Formula & Symmetry & Case & Method & Calculated band gap [eV] \\
\hline
Sr2CaBr6 & C2/m & -1.5% uniaxial strain along [001] & rev-vdW-DF2 & 4.08 \\
ScAgSe2 & P3m1 & - & HSE & 2.12 \\
D022 Al3V & - & sheared by +1.2% between the [100] and [001] axes & HSEsol & 0.00 \\
TaW5Mo4 & P4/mmm & - & HSE & 0.00 \\
Ni5Co2Fe5 & C2/m & sheared by +2.25% between the [010] and [001] axes & HSEsol & 0.00 \\
AlCr2LuO6 & R3 & - & HSEsol & 4.19 \\
L12 Pt3Ti & - & -2% [110] uniaxial strain & HSE & 0.00 \\
Ti2WVC4 & R-3m & - & OFR2 & 0.00 \\